With r²SCAN with HSE06 band edges, we obtain for C on O's site in NiAs-type BaO (space group P63/mmc) a unpaired electrons (charge +2) of 2.
Calculations on monoclinic Rb2PmBiS4 (space group P2/m) with HSE06 hybrid DFT (remark: 4f levels left out) yield a calculated band gap with spin-orbit coupling of 2.22 eV and a calculated least direct gap with spin-orbit coupling of 2.38 eV.
Calculations on orthorhombic HfCr2CP (space group Cmcm) with r2SCAN meta-GGA yield a Curie Weiss temperature of -42 K.
Calculations on hexagonal Sc6FeIn2 (space group P-62m) with r²SCAN+SOC yield a magnetic anisotropy constant of -0.075 MJ/m³ and a magnetic anisotropy energy of -0.094 meV per magnetic atom.
With r²SCAN+rVV10 with HSE06 band edges, we obtain for 1L-SnSe2/1L-Bi2Te3 an electron barrier from the lower sheet into the upper of 0.182 eV.
Calculations on the 193Ir Mössbauer spectrum of CaIrGa6 (space group P4/mmm) with r2SCAN meta-GGA yield a quadrupole splitting (Ir) of 0.15 mm/s.
With r²SCAN+rVV10, we obtain for monoclinic Cu2ZnGeTe3S (space group Cm) a rms displacement at 298 K (Ge, a) of 0.099 Å, a rms displacement at 298 K (Ge, b) of 0.096 Å, a rms displacement at 298 K (Ge, c) of 0.095 Å, a rms displacement at 298 K (Te, a) of 0.102 Å, a rms displacement at 298 K (Te, b) of 0.098 Å and a rms displacement at 298 K (Te, c) of 0.100 Å.
Calculations on rhombohedral Gd7RuI12 (space group R-3) with r²SCAN+rVV10 shifted to the HSE06 gap yield an onset of direct absorption at 10 per μm of 0.91 eV.
With r²SCAN with HSE06 band edges, we obtain for Re_{Zn} in rhombohedral ZnInGaO4 (space group R3m) a zero phonon line (electron capture at charge +4) of 1.75 eV, a relaxation energy (electron capture at charge +4) of 0.91 eV, a mean phonon energy (electron capture at charge +4) of 82 meV, an emission peak if radiative (electron capture at charge +4) of 0.84 eV and an emission width at 300 K (electron capture at charge +4) of 0.67 eV.
With GW (G0W0 from r²SCAN), we obtain for rhombohedral CaRhF6 (space group R-3) a calculated band gap of 2.36 eV.
With r2SCAN meta-GGA, we obtain for tetragonal Pd2PtZn (space group P4/mmm) a field gradient's asymmetry (Pd) of 0.57, a field gradient Vzz (Pt) of -5.58 ×10²¹ V/m² and a field gradient's asymmetry (Pt) of 0.00.
With r²SCAN+U, we obtain for EuAsO2Br (space group P21/m) a Curie temperature of 3.8 K, a mean field temperature of 6.3 K, a Curie Weiss temperature of 6.3 K, a magnon bandwidth of 0.74 meV, a spin wave stiffness of 1.3 meV Å² and an exchange stiffness of 0.04 pJ/m.